Calculated properties

Q: What does DFT (r2SCAN) give for TaNbPd4 (Cmmm) (+2% biaxial strain in the (001) plane, other dimensions held)?
A: The mean distance to the nearest neighbour is 2.752 Å, the shortest distance from Nb to its first shell of neighbours is 2.753 Å and the longest distance from Nb to its first shell of neighbours is 2.908 Å.

Task: estimate the BEEF-vdW result for TaMoSSe₃ (P3m1, #156) (remark: doubtful: it includes the strain energy of another functional's geometry).
Answer: formation energy -0.63 eV/atom

Task: estimate the DFT (r2SCAN) result for NbSeSH (R3m) (-4.5% uniaxial strain along [11-20], other dimensions held).
Answer: hole mass (harmonic mean over directions) 0.707 m_e

Q: What does DFT (r2SCAN) give for Co₂Hf₃Si₄ (C2/m, #12)?
A: The density is 9.561 g/cm³, the mean distance to the nearest neighbour is 2.395 Å, the lattice constant a is 9.795 Å, the lattice constant b is 3.855 Å, the lattice constant c is 7.420 Å and the β of the conventional cell is 108.3 °.

Q: What does DFT-PBEsol give for Au₆CdAs (Pmm2, #25)?
A: The density is 16.30 g/cm³, the mean distance to the nearest neighbour is 2.892 Å, the lattice constant a is 4.717 Å, the lattice constant b is 5.833 Å, the lattice constant c is 5.068 Å and the mean distance from the As site to its 12 nearest neighbours is 2.909 Å.

Q: What does TASK give for Ni₈N (Fm3̄m, #225) (ferromagnetic)?
A: The density of states within about 0.2 eV of the Fermi level is 1.360 states/eV per atom, the spin polarisation near the Fermi level is -63.38 % and the largest spin moment on one atom is 0.847 μB.

Task: estimate the WC result for Lu₄CSeS (Imma, #74) (remark: doubtful: it includes the strain energy of another functional's geometry).
Answer: formation energy -1.21 eV/atom

Task: estimate the DFT (r2SCAN) result for La₂MnPd₃P₄ (P4̄m2, #115) (remark: not the ground state).
Answer: density of states within about 0.2 eV of the Fermi level 0.290 states/eV per atom, spin polarisation near the Fermi level 5.75 %, shear modulus (Hill average) 47.47 GPa, Young's modulus (Hill average) 125.0 GPa, elastic constant C11 179.3 GPa and elastic constant C12 81.67 GPa